Simulation summary

Crystal & Space group & System & Functional & Remark & Result \\
\hline
4H-SiC & P63mc & interstitial O next to interstitial O, 4H polytype, charge -1, spin 1/2, about C1 symmetry, nucleus: Si with 1 O at 1.81 Å and 4 C at 1.90 to 2.00 Å, 2.0 Å from the atom with the most spin & PBEsol on HSE06 geometries & this charge is never the stable one; the isotropic part lacks core polarization & A$_{iso}$(²⁹Si) 3.18 MHz; A$_{dip}$(²⁹Si) (A∥ = A$_{iso}$ + 2A_dip) -2.22 MHz \\
wurtzite GaN & - & iridium incorporated on the gallium sublattice, charge +2, no free-carrier scattering, 1e20 defects/cm³, averaged over directions & HSE06 (partly with r²SCAN force constants) + T-matrix and Boltzmann transport & the same calculation in r2SCAN missed its lab check on dopants that give free carriers; the defect's scattering is probably a little low; from a small supercell, whose images affect the defect strongly & k$_{L}$ (T = 200 K) 122 W/m·K; k$_{L}$ (T = 400 K) 70.3 W/m·K; k$_{L}$ (T = 600 K) 52.2 W/m·K \\
amorphous oxide of In and Ga in the atomic ratio 1:2 & - & In atom (neighbours O at 2.10, 2.11, 2.12, 2.14 and 2.15 Å; nearest metal Ga at 2.93 Å; 4.26 Å from the defect) at an O vacancy holding two H (charge +1; as two H on metals; the missing O was bonded to 1 In and 2 Ga; nearest metals Ga at 1.8 Å, In at 2.4 Å, In at 3.1 Å, Ga at 3.3 Å and Ga at 3.4 Å) & r²SCAN & a learned potential made the glass; this method's Ga and In couplings were 30 to 70% too small in two measured radicals; the isotropic part lacks core polarization; this form is never the stable one in HSE06 & a$_{iso}$(¹¹⁵In) 20.9 MHz; ¹¹⁵In hyperfine coupling tensor principal component (smallest in magnitude) 19.2 MHz; principal ¹¹⁵In hyperfine coupling constant of intermediate magnitude 19.4 MHz; A$_{max}$(¹¹⁵In) (hyperfine principal value of largest magnitude) 24.1 MHz \\
YAG (Y3Al5O12) & Ia-3d & W on Al's site, on the 16a site with 6 O neighbours at a mean 1.92 Å & DD-RSH-CAM & spin-orbit coupling matters here, and is left out; less sure for a partly filled d or f shell; the host's gap may be too wide & (3+/2+) defect level above the top of the valence band 3.39 eV; (3+/2+) defect level below the bottom of the conduction band 4.69 eV; (2+/1+) defect level above the top of the valence band 4.36 eV; (2+/1+) defect level below the bottom of the conduction band 3.73 eV; (1+/0) defect level above the top of the valence band 5.38 eV; (1+/0) defect level below the bottom of the conduction band 2.71 eV \\
Al/Ni-terminated NiAl(110): Al(Me-amd)(CH$_{3}$)$_{2}$* -> Al(CH$_{3}$)$_{2}$* + Me-amd* & - & Me-amd: N,N'-dimethylacetamidinate & r²SCAN+rVV10//rev-vdW-DF2 & this method puts whole depositions too far uphill & reaction energy with each species adsorbed separately 0.17 eV \\
reaction Ti(N(CH3)2)3(Cp)* → Ti(N(CH3)2)3* + (Cp)* on Si-terminated C54-TiSi2(111) & - & - & optB88-vdW//rev-vdW-DF2 & the same calculation in rev-vdW-DF2 missed its lab check; a much lower path may exist; DFT didn't follow the whole path & E$_{a}$ from the adsorbed reactant 1.17 eV; TS energy vs. gas-phase reactant -0.21 eV \\
SF$_{6}$ on Si(100)-(2×1) with each dimer atom capped by a single F & - & coverage 0.85 per nm², intact & ωB97M-V//r²SCAN+rVV10 & not checked against measurements; at best metastable, as a reacted form is lower in r2SCAN+rVV10 & adsorbate binding energy E$_{b}$ (more negative = stronger binding) -0.28 eV \\
amorphous In-Zn oxide (In:Zn = 1:2) & - & O atom (bonded to 2 In and 1 Zn; 3.41 Å from the defect) at an O vacancy holding one H (charge +1; as H on metal; the missing O was bonded to 4 In; nearest metals In at 1.9 Å, In at 2.2 Å, In at 2.5 Å, Zn at 2.9 Å and In at 2.9 Å) & r²SCAN & such values missed their lab check; a learned potential made the glass & ¹⁷O quadrupole coupling C_Q (eQV_zz/h) 4.44 MHz; asymmetry parameter of the nuclear quadrupole interaction 0.86 \\